Simulation summary

formula	space group	theory	lowest optical phonon at the zone centre (negative if imaginary) [cm⁻¹]
VNiO<sub>3</sub>	Cmcm	MACE-MPA-0 (machine-learned potential)	71.61
Be<sub>2</sub>HgS<sub>2</sub>Se	Imm2	SevenNet-0+D3(BJ) (machine-learned potential)	56.52